diamond (C), Mg–O complex (MgC–OC), charge +1, spin 3/2, about Cs symmetry, nucleus: C with 4 C at 1.52 to 1.55 Å, 4.74 Å from the atom with the most spin, mean of 4 alike
functional: HSE
remark: the ground state is unsure
isotropic ¹³C hyperfine coupling constant: 8.28 MHz
¹³C anisotropic hyperfine parameter b (A∥ = a + 2b): 1.76 MHz
Voronoi spin population of the atom: 0.037 electrons
l = 0 projected spin population in the atom's PAW sphere: 0.004 electrons
spin-up minus spin-down p occupation in the atom's PAW sphere: 0.025 electrons

4H-SiC (P63mc), Ga on Si's site next to Ga on Si's site, 4H polytype, charge -1, spin 1/2, on the hexagonal site of Si and the hexagonal site of Si, about Cs symmetry, nucleus: C with 4 Si at 1.87 to 1.89 Å, 2.99 Å from the atom with the most spin, mean of 2 alike
functional: r²SCAN on HSE06 geometries
remark: in a test radical the isotropic part was over 25% off the all-electron value
isotropic ¹³C hyperfine coupling constant: 4.56 MHz
¹³C anisotropic hyperfine parameter b (A∥ = a + 2b): 3.14 MHz